Crystal & Space group & Case & Theory & Remark & Si–O bond-stretching force constant k (3 closest O among the neighbours of Si and of its original site) [eV/Å²] & Stretching constant k(Si–O) for the 4th nearest O among atoms neighboring Si or its starting site [eV/Å²] & Si–In bond-stretching force constant (closest In atom among the neighbours of Si and of its original site) [eV/Å²] & Longitudinal force constant between Si and each of the 2nd to 3rd nearest In atoms neighboring it or its starting site [eV/Å²] & Si–Zn bond-stretching force constant (closest Zn atom among the neighbours of Si and of its original site) [eV/Å²] \\
\hline
rhombohedral ZnInGaO$_4$ (indium gallium zinc oxide) & R3m, #160 & Si$_{O}$ defect, ordered model, O site with 1×Zn + 3×In coordination, q = +4 e, Si moves off the site into a vacancy-plus-interstitial-like geometry & r²SCAN & rough, as an atom is too loosely held to be harmonic & 23.9 & 16.3 & 3.7 & 2.2 & 0.7 \\